{"compound": "double perovskite MgLa2TiO6", "system": "(010) facet, 11.1 Å thick film", "method": "PBEsol", "IP [eV]": 5.8}
{"compound": "orthorhombic Co2P", "system": "(001) facet, 9.8 Å thick film", "method": "PET-OMat-S (machine-learned potential)", "E_surf [J m-2]": 1.8}